Simulation summary

We ran HSE06 on Pb$_{4}$Cd$_{3}$TeS$_{2}$Se$_{4}$ in Cm (remark: doubtful: it includes the strain energy of another functional's geometry) and found that its alloy formation enthalpy from the Cm parent compounds Pb$_{4}$Cd$_{3}$S$_{3}$Se$_{4}$ and Pb$_{4}$Cd$_{3}$Te$_{3}$Se$_{4}$ is -0.038 meV/atom.